DFT results

1. rhombohedral Zn32S31 (No. 160), no spin: r2SCAN meta-GGA volume 19.6 Å³/atom
2. orthorhombic V2Si (No. 62), no spin: r2SCAN meta-GGA shear modulus 116 GPa, Young's modulus 292 GPa